{"compound": "alpha-aluminum(III) oxide", "system": "O self-interstitial, charge -1, spin 1/2, about C2 symmetry, nucleus: Al with 6 O at 1.86 to 1.99 Å, 2.78 Å from the atom with the most spin, mean of 2 alike", "method": "DD-PBE0 on HSE06 geometries", "remark": "this charge is never the stable one; the isotropic part lacks core polarization", "²⁷Al isotropic hyperfine coupling constant [MHz]": -0.60, "²⁷Al anisotropic hyperfine constant b (A∥ = a + 2b) [MHz]": 0.55}